Simulation summary

Crystal; Symmetry; Case; Method; Remark; Work function [eV]
CaIr2O6; P-31m; (10-11) surface, 6.6 Å film; DFT-PBEsol; doubtful; 5.13
Ta3Nb4 (1 1 0) surface; I4/mmm, #139; 11.6 Å slab; WC; -; 4.35
Ca2AlF8; -; (100)-oriented film, roughly 13 angstroms thick, using the ordered phase's crystallographic axes; hybrid DFT (HSE06); -; 8.67
FeNi5 (0 1 0) surface; Cmmm, #65; 5.2 Å slab; HSEsol; -; 4.20
VHf3NbC5; Imm2; (010) surface, 9.0 Å film; DFT-PBEsol; -; 3.88
AuAg4; -; (001)-oriented film, ~10 Å thick ({100} of the parent cubic lattice), outermost Ag replaced by Pd; DFT (LDA); -; 5.51
CaRuO3; Pnma; (001) surface, 7.9 Å film; r2SCAN+rVV10; -; 4.21
Zr2Ge (1 0 1) surface; I4/mcm, #140; 6.2 Å slab; DFT-PBEsol; -; 3.39
ZrTiSn (1 0 0) surface; I4/mmm, #139; 4.0 Å slab; HISS; doubtful; 3.89
Pd8Au2Te; C2/m; (100) surface, 13.7 Å film; BLYP; -; 4.72
BaZnAl3; I-4m2; (100) surface, 6.7 Å film; hybrid DFT (HSE06); -; 3.39
SrCu2In5 (0 0 1) surface; C2/m, #12; 12.1 Å slab; DFT (LDA); -; 4.29